First-principles data

Within PBEsol, the band of the O-H stretch of OH bonded to Si (one mode per cell) at the reacting site after the step O-HfCl3* + glycol → O-HfCl2(OCH2CH2OH)* + HCl (earlier: HfCl4 binds at O-H and loses Cl as HCl) on Q³ α-cristobalite SiO<sub>2</sub>(101) surface (4.9 SiOH nm⁻²) (1.6 nm² surface cell) (remark: not checked against measurements; another conformer than in r2SCAN+rVV10; the product may have lower forms; rough, from few k-points) is found to have an infrared intensity per cell, sum of the two in-plane polarizations of 290 km/mol.